DFT results

When gaseous TaBr⁺ (quartet, cation of: tantalum monobromide) is calculated with ωB97X-D3(BJ), the Ta-Br distance is 2.316 Å.
We ran ωB97X-D3(BJ) on the post-reaction complex of the ligand exchange TaBr5 + Al(C2H5)3 → Ta(C2H5)Br4 + Al(C2H5)2Br in the gas phase (singlet) and found that its Ta-Br distance (bond that the reaction breaks) is 2.71 Å, its Ta-Br Mayer bond order (bond that the reaction breaks) is 0.60, its Al-C distance (bond that the reaction breaks) is 3.71 Å, its Al-C Mayer bond order (bond that the reaction breaks) is 0.00, its Ta-C distance (bond that the reaction forms) is 2.16 Å and its Ta-C Mayer bond order (bond that the reaction forms) is 1.13.
When the abstraction reaction TaBr5 + H → TaBr4 + HBr in the gas phase is calculated with ωB97X-D3(BJ), the Ta-Br distance (reacting bond in the first reactant) is 2.46 Å, the Ta-Br Mayer bond order (reacting bond in the first reactant) is 1.15 and the Hirshfeld charge on the Ta in the first reactant is 0.48 e.
We ran PBE0-D3(BJ) on gaseous TaBr (remark: spin-orbit coupling is treated only roughly; a ground state's spin is unsure) and found that its Ta-Br distance (centre to ligand) is 2.397 Å, its intrinsic atomic orbital charge on the central Ta is 0.29 e and its Bader charge on the central Ta is 0.55 e.
We ran ωB97X-D3(BJ) on gaseous TaBr4⁺ (singlet, cation of: tantalum tetrabromide) and found that its Ta-Br distance (center to ligand) is 2.343 Å, its smallest Br-Ta-Br angle is 109 degrees and its largest Br-Ta-Br angle is 110 degrees.
When the post-reaction complex of the ligand exchange TaBr5 + AlCl3 → TaBr4Cl + AlBrCl2 in the gas phase (singlet) is calculated with ωB97X-D3(BJ), the Ta-Br distance (bond that the reaction breaks) is 4.94 Å, the Ta-Br Mayer bond order (bond that the reaction breaks) is 0.00, the Al-Cl distance (bond that the reaction breaks) is 4.05 Å, the Al-Cl Mayer bond order (bond that the reaction breaks) is 0.00, the Ta-Cl distance (bond that the reaction forms) is 2.30 Å and the Ta-Cl Mayer bond order (bond that the reaction forms) is 1.26.
When the reactant complex of the gas-phase ligand exchange TaBr5 + Al(C2H5)3 → Ta(C2H5)Br4 + Al(C2H5)2Br (singlet) is calculated with ωB97X-D3(BJ), the Ta-Br distance (bond that the reaction breaks) is 2.57 Å, the Ta-Br Mayer bond order (bond that the reaction breaks) is 0.85, the Al-C distance (bond that the reaction breaks) is 2.00 Å, the Al-C Mayer bond order (bond that the reaction breaks) is 0.85, the Ta-C distance (bond that the reaction forms) is 2.69 Å and the Ta-C Mayer bond order (bond that the reaction forms) is 0.32.
When the transition state for the gas-phase protolysis reaction TaBr5 + CH3OH → Ta(CH3O)Br4 + HBr (singlet path) is calculated with ωB97X-D3(BJ), the Ta-Br distance (breaking bond) is 2.84 Å, the Ta-Br Mayer bond order (breaking bond) is 0.49, the H-O distance (breaking bond) is 1.44 Å, the H-O Mayer bond order (breaking bond) is 0.20, the Ta-O distance (forming bond) is 1.97 Å and the Ta-O Mayer bond order (forming bond) is 0.87.